Simulation summary

| formula | system | method | remark | result |
|---|---|---|---|---|
| polar orthorhombic (Pca21) Hf0.5Zr0.5O2 with N on 3.12% of the anion sites and compensating vacancies on 1.56% of the O sites | film orientation (001), biaxial strain 0%, one Hf16Zr16O61N2 SQS, switching path: uniform, polar ↔ spacer layer swap | GGA-PBEsol | not checked against measurements | polarization switching barrier 64.2 meV per formula unit; energy of the switched state referenced to the as-built state, dopants staying on the same sites 35.0 meV per formula unit; c-axis spontaneous polarization, half the polarization change on switching 52.1 μC cm⁻² |
| polar orthorhombic (Pca21) Hf0.5Zr0.5O2 with Sc on 3.12% of the cation sites and H on 1.56% of the anion sites | stress-free, one quasi-random Zr16Hf15ScO63H cell, uniform polarization reversal through the tetragonal structure | r²SCAN | not checked against measurements | polarization switching barrier 59.2 meV per formula unit; energy of the switched state referenced to the as-built state, dopants staying on the same sites 4.0 meV per formula unit; c-axis spontaneous polarization, half the polarization change on switching 50.8 μC cm⁻² |
| wz-AlN:Zn,Hf with 8.33% Zn and 8.33% Hf as percentages of all cation sites | (0001) film, equibiaxial strain +1%, one SQS realization (Al40Zn4Hf4N48), lowest unconstrained path found for polarization switching in 48 f.u. | LDA | not checked against measurements | polarization switching barrier 77.5 meV per formula unit |
| Lu-substituted polar orthorhombic Hf0.5Zr0.5O2 with Lu on 6.25% of cation sites and 1.56% of the O sites vacant to compensate it | (111) film with εxx = εyy = 0% in the film plane, one Hf15Zr15Lu2O63 SQS supercell, homogeneous reversal via space group Pbcm, O atoms traversing the cation planes | r2SCAN+rVV10 | not checked against measurements | polarization switching barrier 153.3 meV per formula unit; energy of the switched state referenced to the as-built state, dopants staying on the same sites 3.1 meV per formula unit; c-axis spontaneous polarization, half the polarization change on switching 66.5 μC cm⁻²; spontaneous polarization along the film normal 38.7 μC cm⁻² |
| polar orthorhombic (Pca21) HfO2 with Tm on 6.25% of the cation sites and compensating vacancies on 1.56% of the O sites | stress-free, one quasi-random Hf30Tm2O63 cell, uniform polarization reversal with oxygen crossing the cation planes, through Pbcm | GGA-PBEsol | not checked against measurements | polarization switching barrier 166.6 meV per formula unit; energy of the switched state referenced to the as-built state, dopants staying on the same sites 2.6 meV per formula unit; c-axis spontaneous polarization, half the polarization change on switching 67.0 μC cm⁻² |
| Y-substituted polar orthorhombic Hf0.5Zr0.5O2 with Y on 12.5% of cation sites and 3.12% of the O sites vacant to compensate it | (001) film with εxx = εyy = +2% in the film plane, one Hf14Zr14Y4O62 SQS supercell, homogeneous reversal via space group Pbcm, O atoms traversing the cation planes | r2SCAN+rVV10 | not checked against measurements | polarization switching barrier 172.9 meV per formula unit; energy of the switched state referenced to the as-built state, dopants staying on the same sites 22.0 meV per formula unit; c-axis spontaneous polarization, half the polarization change on switching 70.3 μC cm⁻² |
| Pca2₁ HfO2 with Y on 6.25% and Nb on 6.25% of the cation sites | (001) film, equibiaxial strain -2%, one SQS realization (Hf28Y2Nb2O64), lowest unconstrained path found for polarization switching in 32 f.u. | r2SCAN+rVV10 | not checked against measurements; the path passes a structure below both polar states | polarization switching barrier 32.2 meV per formula unit |
| wurtzite Al0.67Sc0.33N with 2.08% of the anions replaced by As | stress-free, single Al32Sc16N47As special quasirandom structure, lowest-barrier path found without constraints for polarization reversal in 48 formula units | HSE06 on r2SCAN+rVV10 geometries | not checked against measurements | polarization switching barrier 56.3 meV per formula unit |
| ferroelectric Pca21-phase ZrO2 with uncompensated V_O (3.12% of O sites) | (111) film strained -2% biaxially, Zr32O62 model cell, O migrating across the cation planes during uniform switching via Pbcm | r2SCAN+rVV10 | not checked against measurements | polarization switching barrier 91.9 meV per formula unit; energy of the switched state referenced to the as-built state, dopants staying on the same sites -0.9 meV per formula unit; c-axis spontaneous polarization, half the polarization change on switching 61.5 μC cm⁻²; spontaneous polarization along the film normal 36.8 μC cm⁻² |
| wz-Al0.67Sc0.33N:Zn,Si with 4.17% Zn and 4.17% Si as percentages of all cation sites | no applied stress, one quasirandom Al28Sc16Si2Zn2N48 supercell, single-domain homogeneous reversal by way of the h-BN-type structure | r2SCAN+rVV10 | not checked against measurements | polarization switching barrier 89.2 meV per formula unit; energy of the switched state referenced to the as-built state, dopants staying on the same sites 3.5 meV per formula unit; c-axis spontaneous polarization, half the polarization change on switching 112.6 μC cm⁻² |
| polar orthorhombic (Pca21) HfO2 with N on 3.12% of the anion sites and compensating vacancies on 1.56% of the O sites | (111) film, in-plane strain -2% (biaxial), Hf32O61N2 cell, uniform P → −P path via the tetragonal structure | HSE06 on r2SCAN+rVV10 geometries | not checked against measurements; the tetragonal structure is distorted | polarization switching barrier 48.8 meV per formula unit |
| polar orthorhombic (Pca21) ZrO2 | (101) film, ε_biax = +2%, homogeneous ferroelectric switching with a tetragonal intermediate structure | LDA | not checked against measurements | polarization switching barrier 25.4 meV per formula unit; c-axis spontaneous polarization, half the polarization change on switching 50.8 μC cm⁻² |
| wurtzite AlN with 4.17% of the anions replaced by As | Al48N46As2 cell at zero stress, uniform ferroelectric switching through the h-BN-like structure | GGA-PBEsol | not checked against measurements | polarization switching barrier 262.5 meV per formula unit; energy of the switched state referenced to the as-built state, dopants staying on the same sites 0.0 meV per formula unit; c-axis spontaneous polarization, half the polarization change on switching 128.9 μC cm⁻² |
| wurtzite GaN alloyed with In at 16.7% of the cation sites | (0001) film, equibiaxial strain 0%, one SQS realization (Ga40In8N48), lowest unconstrained path found for polarization switching in 48 f.u. | r2SCAN+rVV10 | not checked against measurements | polarization switching barrier 119.7 meV per formula unit |
| polar orthorhombic (Pca21) ZrO2 with N on 3.12% of the anion sites and Cl on 3.12% of the anion sites | no applied stress, Zr32O60N2Cl2 supercell, polarity inversion in 32 f.u. via the lowest-energy unconstrained route found | LDA | not checked against measurements | polarization switching barrier 44.9 meV per formula unit |
| wurtzite GaN with Mg on 8.33% of the cation sites and Ge on 8.33% of the cation sites | stress-free, one quasi-random Ga40Mg4Ge4N48 cell, uniform polarization reversal through the layered hexagonal structure | GGA-PBEsol | not checked against measurements | polarization switching barrier 411.7 meV per formula unit; energy of the switched state referenced to the as-built state, dopants staying on the same sites 1.9 meV per formula unit; c-axis spontaneous polarization, half the polarization change on switching 132.9 μC cm⁻² |